r2SCAN+rVV10 predicts that a shorted capacitor of polar (Pca21) Hf0.5Zr0.5O2 (001) between O-ended IrO2(100) electrodes (10 cation planes thick, ordered alloy, rutile IrO2 strained to fit the film, abrupt single-domain model, polarization counted from cubic fluorite, at the interface that the polarization points toward) (remark: not checked against measurements; the film became distorted at an interface; the film reconstructed here) has a Zr(film)–O(electrode) contacts per unit interface area of 6.3 per nm², a shortest Zr(film)–O(electrode) distance of 2.05 Å, an average length of interfacial contacts between Zr atoms of the film and O atoms of the electrode of 2.23 Å, a Hf(film)–Ir(electrode) contacts per unit interface area of 6.3 per nm², a shortest Hf(film)–Ir(electrode) distance of 2.68 Å and an average length of interfacial contacts between Hf atoms of the film and Ir atoms of the electrode of 3.23 Å.